Simulation summary

LiZn$_{2}$Ge (space group Fm-3m, #225) | r2SCAN | E$_{f}$ 0.0 eV per atom
Li$_{4}$Zn$_{2}$P$_{2}$S (space group P-3m1, #164) | r2SCAN+D4 | net magnetic moment μ 0.0 μB per atom
BaCd2Sb2 (space group P-3m1) | r2SCAN | E$_{f}$ -0.7 eV per atom
Pa$_{3}$Ir$_{3}$Sb$_{4}$ (space group I-43d, #220) | r2SCAN | net magnetic moment μ 0.0 μB per atom
MgAuZn$_{2}$ (space group F-43m, #216), (211) slab | r2SCAN | surface energy 0.8 J/m²
ScGa$_{2}$Al (space group P4/mmm, #123), (111) slab | r2SCAN | surface energy 1.0 J/m²
CoBO$_{3}$ (space group R-3c, #167) | r2SCAN | ion-clamped dielectric constant (r²SCAN) 6.85
mercuric sulfate (space group Pmn2$_{1}$, #31) | r2SCAN+rVV10 | bulk modulus B$_{0}$ 79 GPa
NiB4O7 (space group Cmcm), temperature: 300 | Boltzmann equation in PET-OMat, on a structure that the potential relaxed and DFT didn't | isotropic average of the lattice thermal conductivity κ$_{l}$ at room temperature from MLP-based BTE calculations 26.35 W/m-K | κ$_{L}$ along the highest-κ$_{L}$ direction (BTE, MLIP, 300 K) 27.34 W/m-K | smallest principal value of the MLIP-based BTE lattice thermal conductivity tensor at room temperature 25.59 W/m-K | lattice thermal conductivity anisotropy ratio κ$_{max}$/κ$_{min}$ at room temperature (BTE, machine-learned potential) 1.07 | isotropic average of κ$_{l}$ at room temperature in the absence of isotopic disorder (MLFF-based Boltzmann transport calculation) 27.17 W/m-K | average phonon linewidth-to-frequency ratio at room temperature from the Boltzmann transport equation with a machine-learned interatomic potential 0.73 %
AlSbTe$_{3}$ (space group R3m, #160) | HSE06+D3 | net magnetic moment μ 0.0 μB per atom
CuAu$_{2}$TaTe$_{4}$ (space group P-42m, #111) | HSE06 | net magnetic moment μ 0.0 μB per atom
Sc$_{3}$N$_{2}$ (space group P-3m1, #164) | PBEsol | bulk resistivity at room temperature 16 μΩ-cm
Ga$_{2}$PSe (space group P3m1, #156) | r2SCAN+rVV10 | density 4.65 g/cm3 | energy relative to the most stable decomposition products 23 meV per atom | cohesive energy per atom 3.65 eV per atom
MnHg2In4Sn2 (space group P2/m) | r2SCAN | maximum local moment m$_{max}$ 3.83 μ_B | magnetisation μ$_{0M}$ 0.00 T | magnitude of the spin polarization at the Fermi level 0.00 % | ferromagnetic stabilization energy relative to the lowest competing magnetic order -10 meV per magnetic atom
RbCd$_{7}$Tl$_{3}$In$_{3}$Sb$_{13}$ (space group R3m, #160) | r2SCAN+rVV10 | calculated electronic band gap 0.5 eV
Be5O5H (space group Cm) | r2SCAN | modulus of elasticity in shear 137 GPa | Young's modulus (Y) 330 GPa
PaZr$_{5}$N$_{6}$ (space group C2/m, #12) | r2SCAN | density 8.46 g/cm3 | energy relative to the most stable decomposition products 29 meV per atom | cohesive energy per atom 7.18 eV per atom | DOS at the Fermi level 0.41 per eV per atom
Cu$_{2}$Si$_{2}$As$_{3}$P (space group Pmn2$_{1}$, #31), start: r²SCAN | G0W0@r2SCAN | excited-electron lifetime at 2 eV from one-shot GW 18.0 fs | inelastic mean free path (IMFP) of 2 eV electrons from G₀W₀ 7.5 nm | quasihole lifetime at 2 eV from one-shot GW 3.0 fs | inelastic mean free path (IMFP) of 5 eV electrons from G₀W₀ 1.5 nm
BaPbSn$_{2}$O$_{6}$ (space group R3, #146) | an optimally tuned hybrid (PBE-based, with a spin-orbit correction) | calculated smallest vertical gap minus fundamental gap at the optimally tuned hybrid level 0.49 eV
NbV$_{3}$O$_{10}$ (space group P4/n, #85) | Meep, on r2SCAN+U with the gap of HSE06 | polarization extinction ratio (PER) of the wire grid at 248 nm 37.9 dB | pass-axis transmittance of the wire grid at 248 nm 42 %
Mg$_{2}$As$_{2}$Te$_{2}$Se$_{3}$ (space group P-3m1, #164), temperature: 300 | derived from AMSET without the carriers' screening of phonons (r2SCAN's bands fitted to HSE06's, with spin-orbit coupling), and from the phonons' Boltzmann equation (r2SCAN+rVV10) | peak n-type ZT at 600 K with the lattice thermal conductivity scaled from 300 K 0.71
Zn$_{15}$In$_{2}$P$_{12}$ (space group F222, #22) | r2SCAN | E$_{f}$ -0.3 eV per atom
Nb2ON2F (space group C2/m) | r2SCAN | net magnetic moment μ 0.0 μB per atom
BaGe$_{2}$Se$_{5}$ (space group Fd-3m, #227) | r2SCAN+rVV10 | E$_{f}$ -0.9 eV per atom